First-principles data

## Tl$_{2}$MnBr$_{2}$Cl$_{4}$ [I4/mmm]
r2SCANh results
largest local spin magnetic moment μ$_{spin}$: 3.176 μB

## H8CdCuO4Cl4 [P-1]
BEEF-vdW results
largest local spin magnetic moment μ$_{spin}$: 0.573 μB

## Au2FeCoF12 [P-1]
rev-vdW-DF2 results
largest local spin magnetic moment μ$_{spin}$: 3.759 μB
ΔH$_{mix}$ relative to AuCoF$_{6}$ (P$\bar{1}$) and AuFeF$_{6}$ (P$\bar{1}$): 2.533 meV atom⁻¹

## HfZr$_{2}$Co$_{3}$ [P$\bar{3}$m1]
HSE06 results
remark: doubtful
largest local spin magnetic moment μ$_{spin}$: 1.653 μB

## Cs$_{4}$CdNi$_{3}$F$_{12}$ [R$\bar{3}$m]
r2SCAN+rVV10 results
largest local spin magnetic moment μ$_{spin}$: 1.744 μB

## thortveitite (Sc2Si2O7) [C2/m], Cr substituting for Si, 1 in 8
HSE06 results
remark: doubtful: two programs disagree under PBEsol
largest local spin magnetic moment μ$_{spin}$: 1.655 μB

## La$_{2}$CoRhO$_{6}$ [R$\bar{3}$], (11$\bar{2}$0) face, 5.6 Å thin film
HSE06 results
largest local spin magnetic moment μ$_{spin}$: 1.831 μB

## Mo2V2S3Te5 [P3m1]
HSE06 results
largest local spin magnetic moment μ$_{spin}$: 1.659 μB